At the DFT-HSE06 level, Ir₂MnPt in No. 47 (constrained to the Co₂PtMn lattice) shows a DOS near E_F (about ±0.4 eV) of 0.695 states/eV per atom.

At the DFT-r2SCAN level, Hf2TiPd2Ni2Sb4 in Pm shows a DOS near E_F (about ±0.4 eV) of 0.365 states/eV per atom.

According to r2SCAN+rVV10, Ti2Co8Zn3InGa2 in I4/mmm (on the lattice of Ti2Rh8Zn3InGa2) has a DOS near E_F (about ±0.4 eV) of 0.579 states/eV per atom.

According to DFT-PBEsol, Y3GeS2 in C2/c (on the lattice of La3GeS2) has a DOS near E_F (about ±0.4 eV) of 0.329 states/eV per atom.